Computed values

extra carbon atom in an interstitial position near the SiO2/SiC(11-20) boundary (4H polytype), in a-SiO2, 0.7 Å from interface 2, nearest neighbours 1 C + 1 O (q = +2) and 1 O + 2 Si (q = -2)
functional: HSE06
remark: one site in one model; a metastable level; includes a wider rearrangement of the stack; this method missed its lab check
vertical (+1 → 0) level relative to the valence band maximum of 4H-SiC: 1.50 eV
lattice relaxation energy following the vertical +1 → 0 transition: 1.16 eV
vertical (0 → +1) level relative to the valence band maximum of 4H-SiC: -0.04 eV
lattice relaxation energy following the vertical 0 → +1 transition: 0.38 eV
total mass-weighted displacement, +1/0: 1.7 amu^½ Å